Calculated properties

RPBE ΔSCF on r²SCAN+rVV10 geometries gives a surface W atom (bonded to 10 W, and to 2 C and W of the adsorbate; 0.1 Å above the adsorbate-free surface's top heavy atom) beside intact adsorbed W(CO)6 on uncovered (110) face of tungsten (adsorbate coverage of 0.88 per nm²) (remark: its lab check passed, but had no case like this; partly dissociated, with a bond stretched by over 18%; at best metastable, as a reacted form is lower) a core-level W 4f7/2 binding energy (from the Fermi level, calibrated to one measured line) of 31.44 eV and a core-level W 4f7/2 binding-energy shift (relative to the substrate's own line) of 0.05 eV.